Computed values

compound	space group	case	functional	remark	result
wurtzite BeO	P63mc	B on Be's site, net spin 0 μB at charge +1 and 1 μB at charge 0	HSE06	one charge is never the lowest (negative U); one vibration describes it poorly; such values missed their lab check	Huang–Rhys factor in charge state +1, starting from the geometry of charge state 0 35; effective phonon energy ħΩ in charge state +1, along the +1/0 configuration coordinate 109 meV; effective phonon energy ħΩ in charge state 0, along the +1/0 configuration coordinate 73 meV; emission FWHM at 0 K for hole capture in charge state 0 0.98 eV
α-quartz silica	-	phosphorus incorporated on the silicon sublattice adjacent to a hydrogen interstitial (P_Si–Hᵢ), spin-polarized, total moment 0 μB at charge state +2 and 1 μB at charge state +1	r2SCAN	a lower electronic state was found; it has rearranged away from the named sites; one charge is never the lowest (negative U); the pair isn't bound at some charges; one vibration describes it poorly; such values missed their lab check	Huang–Rhys factor in charge state +2, starting from the geometry of charge state +1 62; effective phonon energy ħΩ in charge state +2, along the +2/+1 configuration coordinate 64 meV; effective phonon energy ħΩ in charge state +1, along the +2/+1 configuration coordinate 39 meV
monoclinic hafnium oxide	-	magnesium incorporated on the hafnium sublattice adjacent to a hydrogen interstitial (Mg_Hf–Hᵢ), spin-polarized, total moment 0 μB at charge state +1 and 1 μB at charge state 0	HISS	one charge is never the lowest (negative U); one vibration describes it poorly; from an extrapolated curve; such values missed their lab check	Huang–Rhys factor in charge state +1, starting from the geometry of charge state 0 43; Huang–Rhys factor in charge state 0, starting from the geometry of charge state +1 160
rutile titanium dioxide	-	vacant titanium site (Va_Ti), spin-polarized, total moment 2 μB at charge state 0 and 1 μB at charge state -1	DD-r²SCAN	one charge is never the lowest (negative U); one vibration describes it poorly; depends on the cell's size; from an extrapolated curve; such values missed their lab check	Huang–Rhys factor in charge state 0, starting from the geometry of charge state -1 70
InGaZnO4	P2/m	Al on Ga's site next to interstitial O, with its cations ordered, net spin 1 μB at charge -1 and 0 μB at charge -2, in a metastable form at charge -2	r2SCAN	one charge is never the lowest (negative U); the pair isn't bound at some charges; one vibration describes it poorly; such values missed their lab check	Huang–Rhys factor in charge state -1, starting from the geometry of charge state -2 38; effective phonon energy ħΩ in charge state -1, along the -1/-2 configuration coordinate 20 meV; Huang–Rhys factor in charge state -2, starting from the geometry of charge state -1 48; effective phonon energy ħΩ in charge state -2, along the -1/-2 configuration coordinate 29 meV; emission FWHM at 0 K for hole capture in charge state -2 0.35 eV
hexagonal lanthanum oxide	-	germanium incorporated on the lanthanum sublattice (Ge_La), spin-polarized, total moment 0 μB at charge state -1 and 1 μB at charge state -2	DD-r²SCAN	one charge is never the lowest (negative U); one vibration describes it poorly; such values missed their lab check	Huang–Rhys factor in charge state -1, starting from the geometry of charge state -2 74; effective phonon energy ħΩ in charge state -1, along the -1/-2 configuration coordinate 26 meV; effective phonon energy ħΩ in charge state -2, along the -1/-2 configuration coordinate 19 meV
β-gallium oxide	#12	nitrogen incorporated on the oxygen sublattice adjacent to a vacant gallium site (N_O–Va_Ga), mean bond lengths 1.84 Å to the 4 O neighbours of the Ga site and 1.87 Å to the 3 Ga neighbours of the O site, net magnetization 1 μB at charge +1 and 2 μB at charge 0, metastable configuration of charge +1	HSE06	it has rearranged away from the named sites; the same atoms are lower as another defect; one charge is never the lowest (negative U); one vibration describes it poorly; from an extrapolated curve; such values missed their lab check	Huang–Rhys factor in charge state 0, starting from the geometry of charge state +1 82
zinc-blende ZnSe	F-43m	vacancy of Zn, net spin 0 μB at charge 0 and 1 μB at charge -1, in a metastable form at charge -1	HSE06	one vibration describes it poorly; from an extrapolated curve; such values missed their lab check	Huang–Rhys factor in charge state 0, starting from the geometry of charge state -1 37
beta-silicon nitride	#176	germanium incorporated on the silicon sublattice adjacent to phosphorus incorporated on the silicon sublattice (Ge_Si–P_Si), N↑ − N↓ equivalent to 1 μB at q = 0 and 0 μB at q = -1, higher-lying local minimum at q = 0	DD-r²SCAN	one charge is never the lowest (negative U); it has rearranged away from the named sites; one vibration describes it poorly; such values missed their lab check	Huang–Rhys factor in charge state 0, starting from the geometry of charge state -1 28; effective phonon energy ħΩ in charge state 0, along the 0/-1 configuration coordinate 67 meV; Huang–Rhys factor in charge state -1, starting from the geometry of charge state 0 68; effective phonon energy ħΩ in charge state -1, along the 0/-1 configuration coordinate 46 meV; emission FWHM at 0 K for hole capture in charge state -1 0.52 eV
wurtzite ZnO	P63mc	As on O's site, net spin 0 μB at charge +3 and 1 μB at charge +2	r2SCAN	it has rearranged away from the named sites; the same atoms are lower as another defect; a lower electronic state was found; one charge is never the lowest (negative U); one vibration describes it poorly; such values missed their lab check	Huang–Rhys factor in charge state +3, starting from the geometry of charge state +2 40; effective phonon energy ħΩ in charge state +3, along the +3/+2 configuration coordinate 27 meV; effective phonon energy ħΩ in charge state +2, along the +3/+2 configuration coordinate 22 meV
wurtzite AlN	P63mc	Zn on Al's site next to interstitial H, net spin 0 μB at charge 0 and 1 μB at charge -1, in a metastable form at charge 0	HSE06	one charge is never the lowest (negative U); one vibration describes it poorly; from an extrapolated curve; such values missed their lab check	Huang–Rhys factor in charge state -1, starting from the geometry of charge state 0 80